DFT results

Within rev-vdW-DF2//r2SCAN+rVV10, the reaction GeH3* + H* → GeH2* + H2(g) (elimination from an adsorbed fragment; the group's H leaves with the other site's H) at two bonded surface atoms (Ge-GeH3 and Ge-H) on otherwise hydrogen-covered germanium (110) surface (cell cross-section 1.36 nm² parallel to the surface) (remark: not checked against measurements; other bonds change too) is found to have a reverse barrier from the adsorbed products of 0.54 eV.

The etch step (*N)2(*NH)SiF + HF(g) + NH3(g) → (*N)(*NH)SiF2 + *NH + NH3(g) (HF breaking the Si-N back bond (to *N), with NH3 as the proton's relay) on amorphous Si3N4 with 4.3 F and 4.3 NH per nm² (at the Si that starts bonded to F at 1.59, N at 1.69, N at 1.80 and N at 1.84 Å, whose 1.84 Å bond breaks, 1.16 nm² cell) was studied in RPBE//r2SCAN+rVV10 (remark: not checked against measurements; one patch of a glass that a learned potential made; one site of one small amorphous model; the surface is metastable, as it has a lower form), where its co-adsorption energy of the two reactant molecules (negative if bound) equals -0.77 eV.